1. BaCuDyTe3 in Cmcm: r2SCAN+rVV10 (remark: without LO-TO splitting) top zone-centre optical mode 152 cm⁻¹
2. BaMnSe2 in P2_1/c: r2SCAN+rVV10 (remark: without LO-TO splitting) top zone-centre optical mode 258 cm⁻¹